DFT results

| Crystal | Case | Functional | Remark | Result |
|---|---|---|---|---|
| the reaction Al(CH3)2* + MoO2Br2* → Al(CH3)2Br* + MoO2Br* on Mo(110) | - | harmonic transition-state theory on rev-vdW-DF2 | this method missed its lab check on barriers; only an estimate, as no saddle converged; a reactant or product has no intact minimum | log10 of the forward reaction rate per site in s⁻¹ at unit coverages and 200 °C 8.7; log10 of the forward reaction rate per site in s⁻¹ at unit coverages and 300 °C 9.2; log10 of the forward reaction rate per site in s⁻¹ at unit coverages and 400 °C 9.7 |
| Cl in place of one Al atom in the top plane of the Al/Ir-terminated IrAl(110) surface | Cl relaxes off the site | rev-vdW-DF2 | this method missed its lab check on pure metals | energy to replace one aluminum atom with chlorine, referred to gaseous HCl less half a molecule of H$_2$ and to solid aluminum 2.00 eV; segregation energy E$_{seg}$ with respect to the same type of site at a depth of 4.4 Å (negative if this site is favoured) -4.90 eV |
| the gas-phase ion-pair formation e⁻ + HfCp(OMe)2 → HfCp(OMe)⁺ + OCH3⁻ + e⁻ | - | ωB97M-V//ωB97X-D3(BJ) | not checked against measurements | thermochemical threshold E$_{th}$(0 K) 9.41 eV |
| gas-phase reaction WCp(CO)2(NO) → WCp(CO)2 + NO | - | CCSD(T)//PBE0-D3(BJ) | not checked against measurements; a ground state's spin is unsure | bond-breaking enthalpy at 298 K 406.4 kJ mol⁻¹ |
| the fifth intermediate in the aqueous cleavage of the Si-N bond of SiF3-N(SiH3)2 (a cluster model of silicon nitride) by NH2O⁻ | 3 further explicit waters, etchant at 1 mol/L, associative path; at this point: adduct | ωB97M-V/SMD//B3LYP-D4 | - | bond order (Wiberg) of the Si–N linkage to the departing fragment 0.34; charge of the central Si in Knizia's intrinsic atomic orbital scheme 1.92 e; IAO charge q(N) of the leaving atom -1.10 e |
| non-crystalline In–Ga–Zn oxide with [In]:[Ga]:[Zn] = 3:1:2 | In atom (with a share of the trapped electrons; neighbours O at 2.16, 2.17 and 2.18 Å; nearest metal Zn at 3.11 Å; 2.23 Å from the defect) at an O vacancy holding one H (charge -1; as H on metal; the missing O was bonded to 2 In and 1 Ga; nearest metals Ga at 1.8 Å, In at 2.2 Å, In at 2.4 Å, Ga at 3.4 Å and Zn at 3.5 Å) | HSE06 ΔSCF on r2SCAN geometries | not checked against measurements; a learned potential made the glass; it may ionize in a larger cell; metals trap two of the electrons, and in HSE06 such forms are almost never as stable as charge +1; without the cell's charged background, about 0.2 eV higher per unit of positive charge | In 3d XPS binding energy shift vs. the mean over In atoms in the defect-free film -1.41 eV |
| AlN(10-10), with one NH2 on each top Al and one H on each top N | band of the N-H stretch of weakly hydrogen-bonded NH bonded to three Al (one mode per cell) at the reacting site after the step N-H* + SiMe3(NMe2) → N-SiMe3* + HNMe2, 0.9 nm² cell | r2SCAN+rVV10 | the product may have lower forms | harmonic frequency 3382 cm⁻¹; vibrational wavenumber in the harmonic approximation with hydrogen exchanged for deuterium 2468 cm⁻¹ |
| a-Si$_3$N$_4$ with an areal density of 4.3 per nm² for NH$_2$ and 4.3 per nm² for NH | bis(ethylcyclopentadienyl)ruthenium adsorbed, 1.16 nm² surface unit cell | transition-state theory on optB88-vdW//r2SCAN+rVV10 | not checked against measurements; crowded by its periodic images; one patch of a glass that a learned potential made; the slab has a lower form | activation energy for molecular desorption from the Arrhenius equation at 250 °C 0.97 eV; log10 of the rate constant for non-dissociative desorption in s⁻¹ at 150 °C 6.0; log10 of the rate constant for non-dissociative desorption in s⁻¹ at 250 °C 8.2; log10 of the rate constant for non-dissociative desorption in s⁻¹ at 350 °C 9.7; log10 of the rate constant for non-dissociative desorption in s⁻¹ at 450 °C 10.8 |
| a-InZnO (In:Zn = 1:3) | O atom (bonded to 1 In and 3 Zn at 1.95 to 2.21 Å), quenched, defect-free, sample ID 2 | r2SCAN with semicore states | such values missed their lab check; a learned potential made the glass | NQCC C_Q for ¹⁷O -2.15 MHz |
| low quartz (silicon(IV) oxide) | Y-for-Si substitution (YSi), charge +1, spin 1, about C1 symmetry, nucleus: O with 1 Si at 1.67 Å and 1 Y at 2.38 Å, 2.84 Å from the atom with the most spin | HSE06 | a lower, rearranged state exists | isotropic ¹⁷O HFCC -24.5 MHz; oxygen-17 anisotropic hyperfine constant b, defined by A∥ = a + 2b -65.0 MHz; eQV_zz/h at the ¹⁷O nucleus -14.4 MHz; η 0.55; Voronoi spin population of the atom 0.865 electrons; PAW-sphere s spin population of the atom 0.013 electrons |
| clean (110) surface of tungsten | (cyclopentadienyl)tris(dimethylamido)hafnium adsorbed on a full inhibitor layer of trichloro(propyl)silane (bound by Si(nPr)Cl3 → SiC3H7* + 3 Cl*; 1.3 per nm²), less one molecule per cell,, 1.48 nm² surface unit cell | r2SCAN+rVV10 | the inhibitors move aside, over an unknown barrier | d$_{min}$(N_molecule–W_surface) 2.28 Å; d$_{min}$(Hf_molecule–W_surface) 3.03 Å; height of the precursor's Hf relative to the undisturbed layer's topmost non-H atom -1.4 Å; net Bader charge of the adsorbed molecule -0.38 e |
| fluorinated bixbyite Y2O3(111), with 3.1 bridging F per nm² | surface O atom (bonded to 4 Y; 1.8 Å below the surface's top heavy atom; one of 12 alike) | r2SCAN on r2SCAN+rVV10 geometries | - | ground-state Bader charge of O -1.46 e; q$_{Bader}$(O) with the core hole (hole charge included) -0.87 e; initial-state ΔBE(O 1s) range across like atoms (max − min) 0.46 eV |
| a-InGaO (In:Ga = 1:1) | Ga atom (neighbours O at 1.83, 1.84, 1.87 and 1.90 Å; H at 1.92 Å; nearest metal Ga at 3.06 Å; 1.92 Å from the defect) at interstitial H (charge 0; as H on metal; nearest metals Ga at 1.9 Å, Ga at 2.5 Å, In at 2.7 Å, Ga at 2.7 Å and In at 2.7 Å) | LAK on r2SCAN geometries | a learned potential made the glass; the isotropic part lacks core polarization; this form is never the stable one in HSE06 | Fermi contact term of the ⁶⁹Ga nucleus -194 MHz; principal ⁶⁹Ga hyperfine coupling constant of smallest magnitude -178 MHz; ⁶⁹Ga HFC tensor principal value of intermediate magnitude -200 MHz; principal ⁶⁹Ga hyperfine coupling constant of largest magnitude -204 MHz |
| gaseous TiI4 | name: titanium tetraiodide | r2SCAN-D4//ωB97X-D3(BJ) | - | IE_v 8.85 eV |
| anatase TiO$_2$ with 3 Ti replaced by Hf in a supercell of 8 formula units | one SQS realization, zero-stress geometry, s.g. P2, axes in the parent anatase setting with a ≤ b | LDA | not checked against measurements | cell length a 3.817 Å; lattice parameter b 3.817 Å; lattice parameter c 9.909 Å; cell volume divided by the number of formula units 36.08 Å3; greatest deviation of any interaxial angle from 90° 0.1 degrees |
| cubic diamond (carbon) | Ga on a lattice site (GaC), overall spin moment 2 μB when the defect charge is +1, 1 μB when it is 0 | DD-r2SCAN | such barriers missed their lab check, and real ones can be far lower | Marcus hole-capture barrier, q = 0 0.00 eV |